Computed values

At the LAK on r2SCAN geometries level, a Zn atom (bonded to 4 O; 3.47 Å from the defect) at interstitial H (charge -1; as H on metal; nearest metals Zn at 1.7 Å, Zn at 1.8 Å, Zn at 3.5 Å, Ga at 3.6 Å and In at 3.7 Å) in low-density non-crystalline InGaZnO₄ (mass density 5.24 g/cm³) (remark: such values missed their lab check; a learned potential made the glass; usually not the lowest form at this charge; includes a lasting rearrangement of the glass; the sign means little, as η is near 1) shows a C_Q(⁶⁷Zn) of 28.0 MHz.